Simulation summary

Compound, Space group, Functional, Result
CoNiAs2, P-3m1, r2SCAN, absolute value of eQV_zz/h at the nickel nucleus 7.83 MHz; highest nuclear quadrupole resonance frequency of nickel 3.91 MHz; principal EFG component Vzz at the As site 5.90 ×10²¹ V/m²; EFG asymmetry parameter η at the As site 0.06; absolute value of eQV_zz/h at the arsenic nucleus 44.4 MHz; highest nuclear quadrupole resonance frequency of arsenic 22.2 MHz
CuAlCOCl4, "P-1, No. 2", r2SCAN+rVV10, absolute value of eQV_zz/h at the oxygen nucleus 2.67 MHz; highest nuclear quadrupole resonance frequency of oxygen 0.801 MHz
CaNi4Si2, P42/mnm, r2SCAN, absolute value of eQV_zz/h at the nickel nucleus 5.38 MHz; highest nuclear quadrupole resonance frequency of nickel 3.05 MHz; principal EFG component Vzz at the Si site 2.49 ×10²¹ V/m²; EFG asymmetry parameter η at the Si site 0.30
strontium hafnium sulfide (SrHfS3), "Pmc2_1, No. 26", r2SCAN, absolute value of eQV_zz/h at the hafnium nucleus 642 MHz; highest nuclear quadrupole resonance frequency of hafnium 138 MHz
Cs2InI5, "I4mm, No. 107", r2SCAN+rVV10, absolute value of eQV_zz/h at the indium nucleus 71.9 MHz; highest nuclear quadrupole resonance frequency of indium 12.0 MHz
Sr2Ru2Rh3B4, "Fmmm, No. 69", r2SCAN, absolute value of eQV_zz/h at the ruthenium nucleus 152 MHz; highest nuclear quadrupole resonance frequency of ruthenium 44.4 MHz; principal EFG component Vzz at the B site 0.99 ×10²¹ V/m²; EFG asymmetry parameter η at the B site 0.01; absolute value of eQV_zz/h at the boron nucleus 0.974 MHz; highest nuclear quadrupole resonance frequency of boron 0.487 MHz
CaLaCu2Si2, "P-3m1, No. 164", r2SCAN, absolute value of eQV_zz/h at the lanthanum nucleus 19.4 MHz; highest nuclear quadrupole resonance frequency of lanthanum 4.16 MHz; principal EFG component Vzz at the Cu site 5.99 ×10²¹ V/m²; EFG asymmetry parameter η at the Cu site 0.00; absolute value of eQV_zz/h at the copper nucleus 31.8 MHz; highest nuclear quadrupole resonance frequency of copper 15.9 MHz
CaLa2YRu, "P4/mmm, No. 123", r2SCAN, absolute value of eQV_zz/h at the ruthenium nucleus 26.1 MHz; highest nuclear quadrupole resonance frequency of ruthenium 7.82 MHz
KIrAsO6, "P312, No. 149", r2SCAN, absolute value of eQV_zz/h at the arsenic nucleus 18.0 MHz; highest nuclear quadrupole resonance frequency of arsenic 9.02 MHz; principal EFG component Vzz at the O site 8.16 ×10²¹ V/m²; EFG asymmetry parameter η at the O site 0.76; absolute value of eQV_zz/h at the oxygen nucleus 5.05 MHz; highest nuclear quadrupole resonance frequency of oxygen 1.39 MHz
CaSc2Au4Al, R-3m, r2SCAN, absolute value of eQV_zz/h at the scandium nucleus 18.6 MHz; highest nuclear quadrupole resonance frequency of scandium 3.98 MHz; principal EFG component Vzz at the Al site -1.00 ×10²¹ V/m²; EFG asymmetry parameter η at the Al site 0.00; absolute value of eQV_zz/h at the aluminum nucleus 3.55 MHz; highest nuclear quadrupole resonance frequency of aluminum 1.06 MHz
YRu2Ge2B, "P4/mmm, No. 123", r2SCAN, absolute value of eQV_zz/h at the boron nucleus 1.45 MHz; highest nuclear quadrupole resonance frequency of boron 0.724 MHz
ZrVO4, "I4_1md, No. 109", r2SCAN+U, absolute value of eQV_zz/h at the vanadium nucleus 10.1 MHz; highest nuclear quadrupole resonance frequency of vanadium 1.97 MHz
matlockite-type europium(II) fluoride bromide, -, r2SCAN, absolute value of eQV_zz/h at the bromine nucleus 20.9 MHz; highest nuclear quadrupole resonance frequency of bromine 10.5 MHz; principal EFG component Vzz at the F site -0.151 ×10²¹ V/m²; EFG asymmetry parameter η at the F site 0.00
Na3Sr3Sb2P, P-62m, r2SCAN+rVV10, absolute value of eQV_zz/h at the strontium nucleus 27.0 MHz; highest nuclear quadrupole resonance frequency of strontium 4.49 MHz; principal EFG component Vzz at the Sb site -3.07 ×10²¹ V/m²; EFG asymmetry parameter η at the Sb site 0.00; absolute value of eQV_zz/h at the antimony nucleus 40.3 MHz; highest nuclear quadrupole resonance frequency of antimony 12.1 MHz
K2Hg3V2O8(OH)2, "C2/m, No. 12", r2SCAN, absolute value of eQV_zz/h at the vanadium nucleus 4.91 MHz; highest nuclear quadrupole resonance frequency of vanadium 1.04 MHz; principal EFG component Vzz at the H site 2.83 ×10²¹ V/m²; EFG asymmetry parameter η at the H site 0.11; absolute value of eQV_zz/h at the hydrogen nucleus 0.196 MHz; highest nuclear quadrupole resonance frequency of hydrogen 0.153 MHz
Cs3Cr2O8H, "C2/c, No. 15", r2SCAN, absolute value of eQV_zz/h at the hydrogen nucleus 0.035 MHz; highest nuclear quadrupole resonance frequency of hydrogen 0.029 MHz
Ca2MnPt4Ga3, "P-4m2, No. 115", r2SCAN, absolute value of eQV_zz/h at the manganese nucleus 6.41 MHz; highest nuclear quadrupole resonance frequency of manganese 1.92 MHz
RbSeH·H2O, "Cmc2_1, No. 36", r2SCAN+rVV10, absolute value of eQV_zz/h at the oxygen nucleus 7.86 MHz; highest nuclear quadrupole resonance frequency of oxygen 2.14 MHz; principal EFG component Vzz at the Se site 41.8 ×10²¹ V/m²; EFG asymmetry parameter η at the Se site 0.04
SrMgAg2Al, "I-4m2, No. 119", r2SCAN, absolute value of eQV_zz/h at the aluminum nucleus 2.59 MHz; highest nuclear quadrupole resonance frequency of aluminum 0.776 MHz
CaLaNi6Pd2B2, "P6/mmm, No. 191", r2SCAN, absolute value of eQV_zz/h at the boron nucleus 0.469 MHz; highest nuclear quadrupole resonance frequency of boron 0.234 MHz
K2Cu2CrTe4, "C2/m, No. 12", r2SCAN+rVV10, absolute value of eQV_zz/h at the copper nucleus 13.0 MHz; highest nuclear quadrupole resonance frequency of copper 7.50 MHz; principal EFG component Vzz at the Cr site 1.26 ×10²¹ V/m²; EFG asymmetry parameter η at the Cr site 0.30; absolute value of eQV_zz/h at the chromium nucleus 4.58 MHz; highest nuclear quadrupole resonance frequency of chromium 2.32 MHz
CaBi2TaO8, "Cmmm, No. 65", r2SCAN, absolute value of eQV_zz/h at the bismuth nucleus 174 MHz; highest nuclear quadrupole resonance frequency of bismuth 28.5 MHz; principal EFG component Vzz at the Ta site 24.2 ×10²¹ V/m²; EFG asymmetry parameter η at the Ta site 0.37; absolute value of eQV_zz/h at the tantalum nucleus 1853 MHz; highest nuclear quadrupole resonance frequency of tantalum 392 MHz
C17H13ClCuN2O6, "P-1, No. 2", r2SCAN+rVV10, absolute value of eQV_zz/h at the chlorine nucleus 1.21 MHz; highest nuclear quadrupole resonance frequency of chlorine 0.682 MHz
KNH2SeO3, "P2_1/c, No. 14", r2SCAN+rVV10, absolute value of eQV_zz/h at the nitrogen nucleus 4.06 MHz; highest nuclear quadrupole resonance frequency of nitrogen 3.80 MHz; principal EFG component Vzz at the Se site -2.36 ×10²¹ V/m²; EFG asymmetry parameter η at the Se site 0.29
CaMnP2, Pnma, r2SCAN, absolute value of eQV_zz/h at the manganese nucleus 20.6 MHz; highest nuclear quadrupole resonance frequency of manganese 6.16 MHz
Lu2CuPo2O6(SO4)2, "P-1, No. 2", r2SCAN+U, absolute value of eQV_zz/h at the copper nucleus 77.3 MHz; highest nuclear quadrupole resonance frequency of copper 38.7 MHz; principal EFG component Vzz at the Po site -78.2 ×10²¹ V/m²; EFG asymmetry parameter η at the Po site 0.25; principal EFG component Vzz at the S site -1.17 ×10²¹ V/m²; EFG asymmetry parameter η at the S site 0.22
BaLa2Mg3, P4/mmm, r2SCAN, absolute value of eQV_zz/h at the lanthanum nucleus 19.3 MHz; highest nuclear quadrupole resonance frequency of lanthanum 4.14 MHz
CoNiAs, "Pnma, No. 62", r2SCAN, absolute value of eQV_zz/h at the nickel nucleus 9.81 MHz; highest nuclear quadrupole resonance frequency of nickel 5.26 MHz; principal EFG component Vzz at the As site -7.87 ×10²¹ V/m²; EFG asymmetry parameter η at the As site 0.59; absolute value of eQV_zz/h at the arsenic nucleus 59.2 MHz; highest nuclear quadrupole resonance frequency of arsenic 31.3 MHz
MgCoAs2O7, P21/c, r2SCAN+U, absolute value of eQV_zz/h at the cobalt nucleus 85.6 MHz; highest nuclear quadrupole resonance frequency of cobalt 17.5 MHz
Pd7AlGe2, I4/mmm, r2SCAN, absolute value of eQV_zz/h at the germanium nucleus 4.35 MHz; highest nuclear quadrupole resonance frequency of germanium 0.725 MHz
LuBiCd2O6, "R-3, No. 148", r2SCAN, absolute value of eQV_zz/h at the oxygen nucleus 5.00 MHz; highest nuclear quadrupole resonance frequency of oxygen 1.44 MHz
KLaSe2, "R-3m, No. 166", r2SCAN+rVV10, absolute value of eQV_zz/h at the lanthanum nucleus 19.8 MHz; highest nuclear quadrupole resonance frequency of lanthanum 4.25 MHz; principal EFG component Vzz at the Se site 0.49 ×10²¹ V/m²; EFG asymmetry parameter η at the Se site 0.00